Computed values

Within r2SCAN+U, Mn2La2RaO7 [I4/mmm, No. 139] is found to have an intensity reflection coefficient at 450 nm of 10 %, an intensity reflection coefficient at 550 nm of 9 %, an intensity reflection coefficient at 633 nm of 12 % and an intensity reflection coefficient at 650 nm of 16 %.
Within r2SCAN meta-GGA, Y8SiSe3S4 [R-3m] is found to have an E_F-referenced center of mass of the occupied S 3p partial DOS of -5.50 eV.
Within r2SCAN meta-GGA, ScMgLiF6 [P42nm, No. 102] is found to have a V_zz at the Li nucleus of -0.052 ×10²¹ V/m², an asymmetry parameter of the electric field gradient at Li of 0.34, a magnitude of e²qQ/h at the Li site of 0.051 MHz, a position of the highest-frequency peak in the lithium NQR spectrum of 0.026 MHz, a V_zz at the Mg nucleus of 0.60 ×10²¹ V/m² and an asymmetry parameter of the electric field gradient at Mg of 0.35.
Within r2SCAN meta-GGA, Ga5ZnRh6 [Cmmm, No. 65] is found to have a CIELAB lightness of 74, a CIE 1976 a* coordinate of -2, a b* value of -1 and a CIELAB chroma C* of 2.
Within r2SCAN meta-GGA, Ta2Ti4C3S3 [C2/c, No. 15] is found to have a Ti 3d projected DOS at the Fermi level (states/eV per Ti atom) of 0.75, a Ta 5d projected DOS at the Fermi level (states/eV per Ta atom) of 0.44, a C 2p projected DOS at the Fermi level (states/eV per C atom) of 0.056 and a S 3p projected DOS at the Fermi level (states/eV per S atom) of 0.082.
Within r2SCAN meta-GGA, Hf2YN3 [Immm, No. 71] is found to have a bulk elastic modulus of 241 GPa.
Lu15ZrO24 [C2] was studied in r2SCAN meta-GGA, where its N(E_F) equals 0.18 per eV per atom.
VK3F6 [C2/m, No. 12] was studied in r2SCAN+U, where its formation energy equals -3.16 eV per atom. In experiments on VK3F6 (phase not stated), the formation enthalpy is -3026 kJ/mol, or -3.136 eV/atom (single crystal, 298 K).
In2Cu2PdFeZr2 [P-4m2, No. 115] was studied in r2SCAN meta-GGA, where its formation energy equals -0.34 eV per atom.
Nb6NiRu [Pm-3] was studied in r2SCAN meta-GGA, where its plasma frequency equals 3.25 eV, its root-mean-square Fermi velocity equals 2.80 ×10⁵ m/s, its product of resistivity and mean free path equals 14.6 ×10⁻¹⁶ Ω m² and its degree of spin polarization of the current equals -10 %.
V5MgO12 [P1, No. 1] was studied in r2SCAN+U, where its mean Mg Bader volume equals 4.6 Å3, its mean V Bader volume equals 6.9 Å3 and its mean O Bader volume equals 12.6 Å3.
Within r2SCAN meta-GGA, Zn2IrTi [P21/m, No. 11] is found to have an ε_2^inter(0.5 eV) of 41, an ε_2^inter(0.75 eV) of 29, an ε_2^inter(1 eV) of 28, an ε_2^inter(1.25 eV) of 33, an ε_2^inter(1.5 eV) of 27 and an ε_2^inter(2 eV) of 20.
NiMgP4O12 [C2/c, No. 15] was studied in r2SCAN+U, where its stiffness coefficient c11 equals 98.5 GPa, its stiffness coefficient c12 equals 36.6 GPa, its stiffness coefficient c13 equals 39.9 GPa, its stiffness coefficient c22 equals 149 GPa, its stiffness coefficient c23 equals 66.6 GPa and its stiffness coefficient c33 equals 120 GPa.
GaCuSeS [I212121, No. 24] was studied in r2SCAN meta-GGA, where its bulk elastic modulus equals 77 GPa.
Within r2SCAN meta-GGA, Sn2CaSr [Pmc21, No. 26] is found to have a Bader partial charge averaged over Sr sites of 1.32 e, a Bader partial charge averaged over Ca sites of 1.37 e and a Bader partial charge averaged over Sn sites of -1.34 e.
MnYSrS4 [P-1, No. 2] was studied in r2SCAN meta-GGA, where its paramagnetic Curie–Weiss temperature equals -131 K.
MoSrN3 [P1, No. 1] was studied in r2SCAN+SOC, where its spin splitting of the valence band equals 15 meV, its spin splitting of the conduction band equals 6 meV and its linear spin-splitting coefficient of the conduction band equals 0.16 eV Å.
Within r2SCAN meta-GGA, EuGa2As2O7 [R32] is found to have a mean Eu Bader volume of 20.0 Å3, a mean Ga Bader volume of 8.9 Å3, a mean As Bader volume of 19.9 Å3 and a mean O Bader volume of 16.5 Å3.
Within r2SCAN meta-GGA, YPd3Si [P4mm] is found to have a Bader partial charge averaged over Y sites of 1.85 e, a Bader partial charge averaged over Pd sites of -0.87 e and a Bader partial charge averaged over Si sites of 0.75 e.
Within r2SCAN meta-GGA, AgCoY2C [P4/mmm, No. 123] is found to have an optical absorption per unit volume of a small spherical particle in water between 400 and 700 nm of 17 μm²/μm³ and an optical absorption per unit volume of a small spherical particle in water between 700 and 1350 nm of 9.2 μm²/μm³.
Co4Ni15Ga [P4/mmm] was studied in r2SCAN meta-GGA, where its Ga 4p orbital occupancy per atom equals 2.6 and its E_F-referenced center of mass of the occupied Ga 4p partial DOS equals -4.49 eV.
Within r2SCAN meta-GGA, PuScK2O4 [P2/m, No. 10] is found to have an average volume per atom of 15.5 Å^3/atom.
CsTaP2O8 [C2/m, No. 12] was studied in r2SCAN+SOC, where its spin splitting of the valence band equals 0.00 meV, its spin-splitting parameter α of the valence band equals 0.00 eV Å, its spin splitting of the conduction band equals 0.00 meV and its linear spin-splitting coefficient of the conduction band equals 0.00 eV Å.
Mo2Zn9Ga3 [P-3m1] was studied in r2SCAN meta-GGA (remark: metallic, and in good metals electrons carry most of the heat), where its electronic thermal conductivity from the Wiedemann–Franz law at room temperature equals 28 W/(m K), its ratio of bulk to shear moduli (K/G) equals 1.93, its speed of sound (longitudinal) equals 5.10 km/s, its transverse sound velocity equals 2.83 km/s, its average sound speed v_avg equals 3.15 km/s, its Debye temperature θ_D equals 373 K and its minimum lattice thermal conductivity equals 0.95 W/(m K).